Within HSE06 + SOC, n-type carriers in PtSeO3 (P2_1/m) is found to have a Seebeck coefficient at 900 K and a carrier concentration of 1e+18 cm⁻³ of -770 μV K⁻¹, a Seebeck coefficient at 900 K and a carrier concentration of 1e+19 cm⁻³ of -571 μV K⁻¹, a Seebeck coefficient at 900 K and a carrier concentration of 1e+20 cm⁻³ of -374 μV K⁻¹ and a Seebeck coefficient at 900 K and a carrier concentration of 1e+21 cm⁻³ of -189 μV K⁻¹. Within HSE06 + SOC, ZnSiAsP (I212121) is found to have an intrinsic a-axis thermopower at 900 K of 141 μV K⁻¹, an intrinsic Seebeck coefficient along the b axis at 900 K of -123 μV K⁻¹ and an undoped c-axis Seebeck coefficient at 900 K of -210 μV K⁻¹. Within r2SCAN + SOC, n-type carriers in BiPdSbO6 (P-31c) (remark: The undoped crystal's own electrons and holes change the coefficient by 10 μV/K or more up to 10¹⁸ per cm³ at 900 K, and the second set's often at heavier doping and lower temperature too. Those values hang on the gap, and on giving electrons and holes the same relaxation time. r2SCAN usually makes a gap too narrow. HSE06 gives these bands a gap of 2.10 eV) is found to have a maximum power factor per unit relaxation time (PF/τ) at room temperature of 26 ×10¹⁰ W/(m K² s), a maximum power factor per unit relaxation time (PF/τ) at 600 K of 37 ×10¹⁰ W/(m K² s) and a maximum power factor per unit relaxation time (PF/τ) at 900 K of 41 ×10¹⁰ W/(m K² s). Sr3Al3Ge2SbO14 (P321) was studied in r2SCAN, where its most intense Raman peak equals 550 cm^-1, its percent of the area under the Raman spectrum due to the strongest band equals 18, its Raman scattering efficiency of the most intense mode equals 38 ×10⁻⁹ per cm per sr, its total Raman efficiency S_tot equals 210 ×10⁻⁹ per cm per sr and its average electronic dielectric constant equals 3.06.